Simulation summary

| formula | symmetry | method | result |
|---|---|---|---|
| AgLi7O4 | R-3m | PBE | volume per atom 12.9 Å^3/atom |
| tetragonal Mo3Co | P4/mmm, #123 | PET-OMat-S (machine-learned potential) | G_Hill 72.62 GPa; isotropic Young's modulus in the Voigt–Reuss–Hill (VRH) scheme 197.1 GPa; stiffness matrix element C11 348.2 GPa; stiffness matrix element C12 139.3 GPa; stiffness matrix element C13 200.3 GPa; stiffness matrix element C33 292.6 GPa |